DFT results

KCrAs2O7 in C2, -1.5% biaxial strain in the (001) plane by SevenNet-0 (machine-learned potential) (remark: doubtful: the cells may differ in a second way, such as a distortion that only some of them made, so their differences needn't come from the stated change) → volume per atom 18.8 Å³/atom
monoclinic In$_{5}$GaSb$_{6}$ in C2/m, pressurized to 1 GPa by DFT (PBE) → volume per atom 27.7 Å³/atom